Simulation summary

1. isolated slab with 5 metal-atom layers built from bulk P21/c ZrO₂ in the (111) orientation, 1×2 cell, bare: one-shot HSE06 on r2SCAN+rVV10 orbitals and geometries (remark: not checked against measurements; the k-mesh can miss a band edge) χ (bulk CBM, two-surface average) 2.62 eV